According to r²SCAN, LaNi2Sb2 (P4/nmm, No. 129) has a number of 5d electrons per lanthanum atom in filled states of 2.3, a centre of gravity of the occupied La 5d states with respect to the Fermi energy of -2.75 eV, a number of 4f electrons per lanthanum atom in filled states of 0.2, a centre of gravity of the occupied La 4f states with respect to the Fermi energy of -1.72 eV, a number of 3d electrons per nickel atom in filled states of 9.0 and a centre of gravity of the occupied Ni 3d states with respect to the Fermi energy of -1.89 eV.
At the r²SCAN level, Pd3Ga (I4/mcm, No. 140) shows an intensity reflection coefficient at 450 nm of 57 %, an intensity reflection coefficient at 550 nm of 62 %, an intensity reflection coefficient at 633 nm of 60 % and an intensity reflection coefficient at 650 nm of 59 %.
At the HSE06 level, Sr2MnTeO6 (I4/m) shows a maximum absolute site-projected moment within Mn spheres of 4.19 Bohr magnetons.
At the r²SCAN level, SbP4O12 (P-1, No. 2) shows a Pugh's ductility index (B/G) of 2.13, a longitudinal sound velocity of 4.20 km s⁻¹, a sound velocity v_T (shear mode) of 2.26 km s⁻¹, an average elastic wave velocity v_m of 2.52 km s⁻¹, a Debye temperature of 314 K and a κ_ph,min of 0.85 W/(m K).
According to r²SCAN, La3SnC (Pm-3m) (remark: metallic, and in good metals electrons carry most of the heat) has a Wiedemann–Franz estimate of the electron thermal conductivity in PBEsol at 300 K of 6.1 W/(m K), a Pugh's ductility index (B/G) of 1.50, a longitudinal sound velocity of 4.41 km s⁻¹, a sound velocity v_T (shear mode) of 2.62 km s⁻¹, an average elastic wave velocity v_m of 2.90 km s⁻¹, a Debye temperature of 283 K and a κ_ph,min of 0.58 W/(m K).
At the r²SCAN level, ScIrZnGa (F-43m, No. 216) shows an average Bader volume of Sc of 10.1 Å3, an average Bader volume of Ir of 23.0 Å3, an average Bader volume of Zn of 12.9 Å3 and an average Bader volume of Ga of 14.3 Å3.
According to r²SCAN, HfTi2O6 (C2/m, No. 12) has an average Bader volume of Hf of 10.3 Å3, an average Bader volume of Ti of 6.9 Å3 and an average Bader volume of O of 13.2 Å3.
At the r2SCAN+rVV10 level, PbCeCu2Cl8 (P-1, No. 2) shows a minimum copper–chlorine bond distance d_min of 2.22 Å, a minimum cerium–chlorine bond distance d_min of 2.69 Å and a minimum lead–chlorine bond distance d_min of 2.85 Å.
At the r²SCAN level, C15 YbRh2 shows an ε″ (interband, 3 eV) of 12 and an ε″ (interband, 5 eV) of 5.7.
At the r2SCAN+rVV10 level, Sr2CdBr6 (P-3, No. 147) shows an E(VB) − E(VB−1) of 0.00 eV.
At the r2SCAN + SOC level, Hf2CrIr (Fm-3m) shows an orbital contribution to the Hf magnetic moment with spins oriented along the a axis of -0.021 Bohr magnetons and an orbital contribution to the Ir magnetic moment with spins oriented along the a axis of 0.016 Bohr magnetons.
At the r²SCAN level, Pd3CuAl4 (P4/mmm, No. 123) shows a wavelength of the reflectance dip of 570 nm and a R_min at the reflectivity dip of 42 %.
According to r²SCAN, Hf4AlGe (I422, No. 97) has an elastic modulus c11 of 214 GPa, an elastic modulus c12 of 88.9 GPa, an elastic modulus c13 of 77.0 GPa, an elastic modulus c33 of 258 GPa, an elastic modulus c44 of 106 GPa and an elastic modulus c66 of 77.0 GPa.
According to r²SCAN, Sr2Ir4GeSb3 (P-4m2, No. 115) has an electronic density of states at the Fermi level N(E_F) of 0.40 per eV per atom.
According to r2SCAN + SOC, HfNF (Pmmn, No. 59) has a r2SCAN band gap with spin-orbit coupling of 2.71 eV.
At the r2SCAN+rVV10 level, Ca2AuSi (R3m, No. 160) shows a modulus of hydrostatic compression of 27.1 GPa.
At the r2SCAN+rVV10 level, Sr8CuN2 (C2/m, No. 12) shows an elastic modulus c46 of 1.7 GPa.
According to r2SCAN+rVV10, La4SiAs2Se (P2/m) has an ε″ (interband, 0.5 eV) of 24, an ε″ (interband, 0.75 eV) of 18, an ε″ (interband, 1 eV) of 12, an ε″ (interband, 1.25 eV) of 9.7, an ε″ (interband, 1.5 eV) of 8.9 and an ε″ (interband, 2 eV) of 7.7.
According to r²SCAN, FeCr2SeS3 (Imm2, No. 44) has a selenium site moment of -0.12 Bohr magnetons.
According to r²SCAN, ThMgPd2Ge2 (P-3m1) has an intensity reflection coefficient at 450 nm of 42 %, an intensity reflection coefficient at 550 nm of 44 %, an intensity reflection coefficient at 633 nm of 40 % and an intensity reflection coefficient at 650 nm of 40 %.
According to r²SCAN, CaRhIrSi2 (I-4m2) has a mean net atomic charge of Ca from Bader analysis of 1.41 e, a mean net atomic charge of Rh from Bader analysis of -0.94 e, a mean net atomic charge of Ir from Bader analysis of -1.71 e and a mean net atomic charge of Si from Bader analysis of 0.62 e.
According to r²SCAN, the 193Ir Mössbauer spectrum of Mg2Ir5ZnB2 (P4/mbm) has a mean isomer shift δ with respect to metallic iridium of -0.46 mm/s.
According to r2SCAN+rVV10, TlNpCl5 (C2/c) has a ΔE to next VB (same spin) of 0.22 eV.
According to r²SCAN, Li4SeO5 (C2/c, No. 15) has a ΔE_f of -1.73 eV/atom.